Computed values

Within r2SCAN+rVV10, polar orthorhombic HfO$_2$ (space group 29) with cation-site Sr at 6.25% and compensating O vacancies on 3.12% of the O sublattice (Hf$_{30}$Sr$_2$O$_{62}$ SQS (one configuration), (111) film strained biaxially by +2%, collective polarization reversal, anions crossing the cation planes, Pbcm-mediated) (remark: the polar phase is strongly distorted) is found to have an average relative displacement of anions and cations on polarization reversal of 0.782 Å and an average dynamical charge per anion along the switching path of -2.02 e.

Within r2SCAN+rVV10, an O atom (bonded to Mo, and to Cu of the surface) of intact adsorbed MoO2Cl2 on Cu(100) (clean surface) (adsorbate coverage of 0.99 per nm²) (remark: at best metastable, as a reacted form is lower) is found to have a bonded O–Mo distance of 1.73 Å, an O–Cu(surf) bond length of 1.99 Å and a height above the topmost non-hydrogen atom of the adsorbate-free surface of 2.1 Å.

Within binary-encounter-Bethe (BEB) theory on G0W0 levels//ωB97X-D3(BJ), gaseous AlCl3(OH2) (name: aquatrichloroaluminium) (remark: not checked against measurements) is found to have a total electron impact ionisation cross-section at 12 eV of 0.0953 Å², a total electron impact ionisation cross-section at 15 eV of 2.14 Å², a total electron impact ionisation cross-section at 20 eV of 5.82 Å², a total electron impact ionisation cross-section at 30 eV of 10.7 Å², a total electron impact ionisation cross-section at 50 eV of 14.6 Å² and a total electron impact ionisation cross-section at 70 eV of 15.2 Å².

A C atom (in C5MoO5; bonded to O and Mo; one of 5 alike) of reacted Mo(CO)6 (split into C5MoO5 (on Ge and Si) and CO (on Si)) on bare Si$_{0.5}$Ge$_{0.5}$(100) slab with surface dimers buckled in a p(2 × 2) pattern (adsorbate coverage of 0.82 per nm²) was studied in r2SCAN ΔSCF on r2SCAN+rVV10 geometries (remark: not checked against measurements; one random arrangement of the alloy; other products may be lower; less sure, as electrons probably drifted into a level that the hole pulls down), where its core-level C 1s binding-energy shift relative to C bonded to O and Mo in gaseous hexacarbonylmolybdenum equals -1.84 eV and its final-state (screening) part of the C 1s shift (relative to C bonded to O and Mo in gaseous hexacarbonylmolybdenum) equals -1.91 eV.

Within PBEsol, the band of the O-H stretch of weakly hydrogen-bonded OH bonded to two Hf (one mode per cell) at the reacting site before the step O-H* + (O)2HfCl2* → (O)3HfCl* + HCl (earlier: HfCl4 binds at O-H and loses Cl as HCl, then the grafted group loses Cl as HCl to another O-H; one surface proton had also moved) on hydroxylated m-HfO$_2$(001) with 7.6 bridging OH/nm² (1.1 nm² per periodic cell) (remark: not checked against measurements) is found to have an out-of-plane IR intensity per cell of 37 km/mol.

Within optB88-vdW//rev-vdW-DF2, N$_2$H$_4$* → 2 NH$_2$* on CH$_2$CHCHCH$_2$-precovered Ru(0001) (2.0 CH$_2$CHCHCH$_2$/nm²) (slab cell with a surface area of 1.02 nm²) (remark: not checked against measurements) is found to have a reaction energy at infinite separation of the adsorbed species of -1.91 eV.

Within ωB97M-V/SMD//B3LYP-D4, the breaking of the Sn-O bond in a cluster model of SnO$_2$, Sn(OH)$_3$-OSn(OH)$_3$, on reaction with HF in the aqueous phase (2 addl. explicit H2O, 1 M etchant, alt. path (not lowest found), ligand association at the metal first) (remark: this method missed its lab check; the metal has fewer neighbors than in many solids, so may react far more easily than its film; the metal may hold too few waters; ωB97M-V's barriers on metals are below measured ones; forms with a further bridge, which can be much lower, were left out) is found to have a ΔG‡ at 25 °C (maximum rise in G from the reactants or any prior minimum) of 43.3 kJ mol⁻¹.

Within RPBE on r2SCAN geometries, substitutional Si on the W site in amorphous Ru$_{46}$W$_{28}$N$_{26}$ (site-averaged) (remark: not checked against measurements; a learned potential made the glass; only 2 sites gave a value) is found to have a substitution energy relative to bulk Si and bulk W of 0.35 eV.

a single silicon vacancy near the boundary between SiO$_2$ and (110) Si$_{0.75}$Ge$_{0.25}$ epitaxially strained to Si (in the Si$_{0.75}$Ge$_{0.25}$, 8.5 Å away from interface 2, site bonded to 1 germanium and 3 silicon atoms) was studied in TASK (remark: one site in one model; shallow levels aren't counted; a nearby site is lower; a lower state of another sort isn't counted), where its stable charge state at the VBM of Si$_{0.75}$Ge$_{0.25}$ equals 0.00 e and its q(E$_F$ = E$_{CBM}$), Si$_{0.75}$Ge$_{0.25}$ equals -2 e.

Bi incorporated on the Cd sublattice in Mg$_3$CdTe$_4$ in P$\bar{4}$3m (ordered phase of the alloy) was studied in DD-RSH-CAM (remark: spin-orbit coupling matters here, and is left out; a charge may not be stable), where its trap level E$_t$ − E$_v$ (2+/+) equals 0.18 eV and its trap depth E$_c$ − E$_t$ (2+/+) equals 3.17 eV.

Within HSE06, an As dangling bond (backed by two Ga) with added OH near the interface of Al2O3 on As-terminated GaAs(001) (at a depth of 0.7 Å in GaAs, measured from interface 1 between its upper As-terminated (001) face and Al$_2$O$_3$) (remark: one site in one model; shallow levels aren't counted; a lower structure may be missing; the passivant doesn't stay bonded at the defect; the defect moves or rebonds away from this site) is found to have a lowest-energy charge state over the entire GaAs bandgap of 0.00 e.

α-Ga$_2$O$_3$ (R-3c) with Sn/(Sn+Ga) = 3.12% (1.3×10²¹ cm⁻³) (without spin-orbit coupling, periodic arrangement of neutral dopant atoms, undoped bulk r2SCAN cell dimensions) was studied in r2SCAN (remark: not checked against measurements), where its folding-corrected band slope dE/dk at the Fermi surface relative to the undoped band's equals 0.99, its band-unfolding weight on the Fermi surface equals 93 %, its Sn character of the band at the Fermi surface equals 6.5 % and its pre-doping band weight on the replaced atom at E$_F$ equals 1.6 %.

Within r2SCAN+rVV10//rev-vdW-DF2, SiH$_3$Br(ads) → SiH$_2$Br(ads) + H(ads) on clean Si-terminated ZrSi$_2$(021), axes c < a < b (remark: not checked against measurements) is found to have a reaction energy at infinite separation of the adsorbed species of -1.42 eV.

Within r2SCAN+rVV10, the reaction Zn-O + HCl → Zn-Cl + H-O of one molecule with one Zn-O bond in Zn$_2$SiO$_4$ (amorphous) (one typical reaction site, bond length 1.95 Å, first shell of the attacked Zn: 4 O, of the leaving O: 1 Si and 2 Zn at 109° and 135° to the bond) (remark: this method missed its lab check on reaction energies; a learned potential made the glass; other bonds change too; the search is unsure in glasses with a metal; the molecule falls apart with no barrier) is found to have a ΔE$_{rxn}$ (vs. free molecule + empty glass, negative = favourable) of 0.70 eV.

The reaction Y* + 3 F* → YF3(g) at the added Y atom (originally bonded to 6 F) on YF$_3$(010) carrying one additional YF$_3$ formula unit (1.66 nm² slab cell) was studied in HSE06-D3(BJ)//r2SCAN+rVV10 (remark: not checked against measurements), where its energy change on desorption of the etch product equals 3.33 eV.

Within RPBE ΔSCF on r2SCAN+rVV10 geometries, a surface Ti atom (bonded to H and 5 N, and to Si of the adsorbate; 0.1 Å below the adsorbate-free surface's top heavy atom) beside the adsorbed product of the step SiH4 → SiH3* + H* on bare TiN(100) surface (adsorbate coverage of 0.86 per nm²) (remark: its lab check passed, but had no case like this; the program warned about the relaxation's electronic state; its calibration, in a metal, may not carry over; the product may have lower forms) is found to have a binding energy of the Ti 2p3/2 photoemission line (zero at the Fermi level, calibrated using one measured line) of 454.87 eV.